First-principles data

r2SCAN run on CsCl-type PdAl, +1.2% biaxial strain in the (001) plane (remark: doubtful: the k-mesh, or the interpolation on it, may be too coarse) finished: lowest q = 0 optical phonon frequency ν_opt (minus sign if imaginary) = 232.3 cm⁻¹
HSE06 run on LiB (lithium monoboride) (P6₃/mmc) finished: atomic volume = 10.7 Å^3/atom
PET-MAD-S 1.6 (machine-learned potential) run on LaPdGe2Si (I4mm) finished: heat of formation = -0.71 eV atom⁻¹
rVV10 run on Cu₂Bi₂O₂SSe (P4mm), -1.2% uniaxial strain along [001] finished: lowest q = 0 optical phonon frequency ν_opt (minus sign if imaginary) = 42.31 cm⁻¹